With r2SCAN+rVV10, we obtain for Na2TeI6 (No. 163) a volume of 38 Å³ per atom. Calculations on Pr8Ru4O19 (praseodymium ruthenium oxide) (No. 81) with r2SCAN meta-GGA yield a shear modulus μ of 62 GPa and an E-modulus of 160 GPa. Calculations on MnNbP2O6 (P1) with r2SCAN+U+rVV10 (remark: the magnetic order is undecided) yield a largest atomic magnetic moment of 4.23 Bohr magnetons, a Js of 0.13 T, a Fermi-level spin polarization magnitude of 10 % and a FM stabilisation energy against the most favourable competing order of -7 meV per magnetic atom. Calculations on KSiC11NF6 (Pm) with r2SCAN+rVV10 yield a shear modulus μ of 61 GPa and an E-modulus of 153 GPa.